Computed values

Task: estimate the r2SCAN+rVV10 result for Fm-3m K2O(110) on F-43m BeSe(110).
Answer: work of separation 1.13 J/m², shortest distance across 1.44 Å and interface dipole -2.51 eV

Q: What does r2SCAN+rVV10 give for the Zr3Ge(100)/copper(100) interface?
A: The work of separation is 3.24 J/m², the shortest distance across is 2.51 Å and the contact potential is -1.12 eV.

Task: estimate the r2SCAN+rVV10 result for the indium(101)/potassium zinc fluoride (100) interface (remark: this method failed a lab check: work of separation).
Answer: work of separation 0.533 J/m²

Task: estimate the r2SCAN+rVV10 result for the iridium(111)/La10Si8O3(10-10) interface.
Answer: work of separation 3.79 J/m², shortest distance across 2.35 Å and contact potential 2.64 eV

Q: What does r2SCAN+rVV10 give for the tantalum nitride (10-10) (P-6m2)/titanium dioxide (100) (P4_2/mnm) interface (remark: this method failed a lab check: work of separation)?
A: The work of separation is 1.54 J/m².

Q: What does r2SCAN+rVV10 give for the titanium nitride (100)/TiAlN2(001) [rock salt (100)] interface?
A: The work of separation is 3.88 J/m², the shortest distance across is 2.07 Å and the contact potential is 1.16 eV.

Q: What does r2SCAN+rVV10 give for the AlGaN2(010) [wurtzite (10-10)]/tellurium trioxide (01-12) interface, lattice match 2?
A: The work of separation is 1.78 J/m², the shortest distance across is 1.81 Å and the interface dipole is -3.32 eV.

Q: What does r2SCAN+rVV10 give for Fm-3m NaCl(100) on I-4 ZnAl2Se4(001), fit 2?
A: The work of separation is 0.235 J/m², the shortest distance across is 2.34 Å and the interface dipole is -3.30 eV.